compound  symmetry  system  method  result
Mg1 Pd1 Rh1 Zn1  F-43m  -  HSE  density of states within about 0.2 eV of the Fermi level 0.199 states/eV per atom; mean Fermi velocity 9.157 10⁵ m/s
Hf1 Nb1 Pd1  P4/nmm  -  HSE  density of states within about 0.2 eV of the Fermi level 0.647 states/eV per atom
Hf4 Sc1 Ti1  Amm2  -  HSE  density of states within about 0.2 eV of the Fermi level 0.502 states/eV per atom
Co1 Ir1 Nb1 Ru1  Pmmm  -  GGA-PBEsol  density of states within about 0.2 eV of the Fermi level 0.852 states/eV per atom; mean Fermi velocity 4.094 10⁵ m/s
BaIn2Ga2  I4/mmm  at 2 GPa  r2SCAN+SOC  density of states within about 0.2 eV of the Fermi level 0.202 states/eV per atom
Mo2 Rh1 S2 Se4  P3m1  -  r2SCAN+rVV10  density of states within about 0.2 eV of the Fermi level 0.261 states/eV per atom
Ta5Zn  P-62m  -  r2SCAN+SOC  density of states within about 0.2 eV of the Fermi level 1.299 states/eV per atom
D022 NbAl3  I4/mmm  -1.6% biaxial strain in the (110) plane  r2SCAN+D3(BJ)  density of states within about 0.2 eV of the Fermi level 0.139 states/eV per atom; energy relative to the unstrained cell 9.527 meV/atom; mean in-plane stress, positive in tension -6.335 GPa
Hf2InC MAX phase  P63/mmc  -  HSE  density of states within about 0.2 eV of the Fermi level 0.198 states/eV per atom
Fe2 Mn1  Cmcm  (100) in-plane biaxial strain of -2.4%  mBEEF  density of states within about 0.2 eV of the Fermi level 1.046 states/eV per atom
Y2TeSe  P4mm  on the lattice of In2TeSe  r²SCAN  density of states within about 0.2 eV of the Fermi level 0.506 states/eV per atom; mean Fermi velocity 5.246 10⁵ m/s; Drude plasma energy (mean over directions) 3.878 eV; Drude plasma energy (in the basal plane) 4.345 eV; Drude plasma energy (along c) 2.712 eV; resistivity times mean free path, ρλ (mean over directions) 19.52 10⁻¹⁶ Ω m²
Au2 Sb1 Si1  R-3m  in the unit cell of Au2GeSb  GGA-PBEsol  density of states within about 0.2 eV of the Fermi level 0.423 states/eV per atom; mean Fermi velocity 10.22 10⁵ m/s; Drude plasma energy (mean over directions) 8.212 eV; Drude plasma energy (in the basal plane) 8.499 eV; Drude plasma energy (along c) 7.607 eV; resistivity times mean free path, ρλ (mean over directions) 8.557 10⁻¹⁶ Ω m²
Si3 Sn1  P-6m2  -  r2SCAN+SOC  density of states within about 0.2 eV of the Fermi level 0.094 states/eV per atom
Ag1 Ir1 Pt2  Pmmm  -  rev-vdW-DF2  density of states within about 0.2 eV of the Fermi level 1.316 states/eV per atom; mean Fermi velocity 2.568 10⁵ m/s
C2 Sr1 Ti2  I4/mmm  in the unit cell of SrMn2C2  r²SCAN  density of states within about 0.2 eV of the Fermi level 0.482 states/eV per atom
LaYHgZn  F-43m  -  GGA-PBEsol  density of states within about 0.2 eV of the Fermi level 1.324 states/eV per atom; mean Fermi velocity 2.294 10⁵ m/s
Pt3 S1 Se4 Te1  P3m1  +2% equibiaxial strain in (0001), other strain components zero  r2SCAN+D3(BJ)  density of states within about 0.2 eV of the Fermi level 0.225 states/eV per atom; energy relative to the unstrained cell 11.78 meV/atom; mean in-plane stress, positive in tension 4.288 GPa
B1 C1 In2 Ni4 Rh2  I4/mmm  -  r2SCAN+rVV10  density of states within about 0.2 eV of the Fermi level 0.656 states/eV per atom
Fe5 Hf1  F-43m  pressurized to 5 GPa  DFT-LDA  density of states within about 0.2 eV of the Fermi level 1.330 states/eV per atom; spin polarisation near the Fermi level -33.49 %; largest spin moment on one atom 2.527 μB
Ti2MoPd  Fm-3m  -  GGA-PBEsol  density of states within about 0.2 eV of the Fermi level 0.452 states/eV per atom; mean Fermi velocity 3.721 10⁵ m/s; Drude plasma energy (mean over directions) 3.737 eV; resistivity times mean free path, ρλ (mean over directions) 15.34 10⁻¹⁶ Ω m²
Nb8 V1  I4/mmm  -  GGA-PBEsol  density of states within about 0.2 eV of the Fermi level 1.484 states/eV per atom; shear modulus (Hill average) 30.06 GPa; Young's modulus (Hill average) 85.46 GPa; elastic constant C11 262.6 GPa; elastic constant C12 142.2 GPa; elastic constant C13 139.9 GPa
As3 Ba1 W1  C2/m  pressurized to 1.5 GPa  r²SCAN  density of states within about 0.2 eV of the Fermi level 0.341 states/eV per atom
Ge1 La2 Rh3  R-3m  -  WC  density of states within about 0.2 eV of the Fermi level 0.518 states/eV per atom
PdAu2In  I-4m2  -  r²SCAN  density of states within about 0.2 eV of the Fermi level 0.369 states/eV per atom; mean Fermi velocity 9.382 10⁵ m/s; energy relative to the P4/mmm structure 5.86 meV/atom